DFT results

Formula, Case, Method, Remark, Result
"GaN(0001) with 75% of a monolayer of Cl, counted per top Ga atom", "recoil ejection of Cl from the surface, 4.682 eV Cl recoil perpendicular to and away from the surface, site 0.24 Å below the outermost atom, 2 Cl–Ga surface bonds, cell area 1.05 nm², 0 K, one run", r²SCAN molecular dynamics, the fragment may still share charge with the slab where its flight was stopped, force pulling the Cl back (at 10.36 fs) 2.12 eV/Å; force pulling the Cl back (at 22.76 fs) 1.91 eV/Å; force pulling the Cl back (at 37.51 fs) 1.38 eV/Å; force pulling the Cl back (at 54.27 fs) 0.94 eV/Å; force pulling the Cl back (at 71.11 fs) 0.54 eV/Å; force pulling the Cl back (at 93.56 fs) 0.26 eV/Å
"hydroxylated α-Al2O3(0001), with 15.3 bridging OH per nm², then modified (OH replaced by Cl: 0.7 per nm²)", "recoil ejection of Cl from the surface, one trajectory with 6.358 eV imparted along the outward normal to the topmost atom, Cl, held to the surface by 1 Cl-Al bond, 1.37 nm² surface cell at 0 K", r²SCAN molecular dynamics, -, force pulling the Cl back (at 8.8 fs) 0.75 eV/Å; force pulling the Cl back (at 17.8 fs) 0.94 eV/Å; force pulling the Cl back (at 26.8 fs) 0.97 eV/Å; force pulling the Cl back (at 37.3 fs) 0.94 eV/Å; force pulling the Cl back (at 46.3 fs) 0.85 eV/Å; force pulling the Cl back (at 56.8 fs) 0.74 eV/Å
"AlN(0001), with NH2 on three in four of the top Al atoms and NH3 on the rest, then modified (NH2 replaced by Cl: 1.0 per nm²)", "recoil ejection of Cl from the surface, Cl coordinated to 1 Al of the surface and sitting 0.22 Å below the top atom, one run after a 6.736 eV kick straight out along the normal, lateral cell area 1.00 nm², 0 K", r²SCAN molecular dynamics, -, force pulling the Cl back (at 68.78 fs) 0.64 eV/Å
clean Al(110) + 1.1 Cl/nm², "recoil ejection of Cl from the surface, one trajectory with 4.867 eV imparted along the outward normal to the topmost atom, Cl, held to the surface by 1 Cl-Al bond, 0.90 nm² surface cell at 0 K", r²SCAN molecular dynamics, the fragment may still share charge with the slab where its flight was stopped, force pulling the Cl back (at 111.29 fs) 0.15 eV/Å